Computed values

| Formula | Space group | System | Functional | Remark | Result |
|---|---|---|---|---|---|
| LaRhNiSnSb (100) surface | P4/nmm | 8.8 Å thin film | PBEsol+DMFT | - | largest lasting magnetic moment of any d shell in the paramagnetic regime 0.108 μB; maximum instantaneous local moment of a d shell 1.180 μB; quasiparticle mass renormalization 1.171 |
| tetragonal PbTiO3 | P4mm | As substituting for Ti, 1 in 8 | PET-OMat-S (machine-learned potential) | - | substitution energy E_sub 6.64 eV |
| Mo2CoNi2Si4 (11-20) surface | P-3m1 | 7.5 Å thin film | optB88-vdW | - | DOS within ~0.2 eV of EF 0.967 states/eV per atom |
| La2Sc | Immm | - | LAK | - | DOS within ~0.4 eV of EF 1.458 states/eV per atom |
| ZnHgSe2 | Cm | - | r²SCAN | - | effective mass of electrons 0.04 m_0 |
| GeBrAt | P3m1 | I_{At} defect, 1/9 substitution | r2SCAN+rVV10 | - | lattice parameter along the a axis 4.172 Å; c lattice constant 6.661 Å; mean distance between the dopant and its 3 nearest neighbours 2.993 Å; volume change per atom -0.448 % |
| In5Al3P3As5 | Pm | Sb substituting for As (site 5 of 5), 1 in 10 | r²SCAN | - | calculated max. energy gap near EF 1.086 eV; calculated energy of the lowest unoccupied state relative to the highest occupied state 1.086 eV |
| BaCa3Pd | - | (10-10) surface slab, ~14 Å thick, indexed on the ordered crystal's axes, outermost Ba replaced by Eu | HISS | - | magnetization M 0.80 Bohr magnetons per atom |
| Ag2SiSeTe2 | Cmc21 | - | r²SCAN | - | E_f -0.15 eV atom⁻¹ |
| Sc6Fe3Zn3B2C | C2/m | - | SevenNet-l3i5 (machine-learned potential) | - | highest Gamma-point phonon wavenumber of the calculated cell 860.5 1/cm |
| PdAuAl4 (101) surface | P4/mmm | 13.7 Å thin film | r2SCAN+D3(BJ)-ATM+SOC | - | DOS within ~0.2 eV of EF 0.415 states/eV per atom |
| CaMgPt2Al2 (10-10) surface | P-3m1 | 11.4 Å thin film | r²SCAN | - | surface energy σ 1.69 J m⁻² |
| ordered Mg0.5Cd0.5Se0.5Te0.5 (010) surface | Cc | 17.6 Å thin film | optB86b-vdW | - | ionization energy 5.82 eV |
| TiF | R-3m | 2D slab, 2-layer | rVV10 | - | DOS within ~0.2 eV of EF 0.365 states/eV per atom |
| Cu3Nb2O8 | P-1 | Cr substituting for Cu (site 1 of 2), 1 in 6 | GGA-PBEsol | not the ground state; doubtful: the moment doesn't fit the electron count, so bands are partly filled on this k-mesh | DOS within ~0.4 eV of EF 0.379 states/eV per atom; spin polarization around the Fermi energy 14.06 %; net spin magnetic moment per cell 3.243 μB; largest local magnetic moment (spin contribution) 2.133 μB |
| MgAuF5 | P-1 | Au_{Mg}^0 defect, 28 atoms/cell | optPBE-vdW | - | net spin magnetic moment per cell 1.001 μB; largest local magnetic moment (spin contribution) 0.574 μB |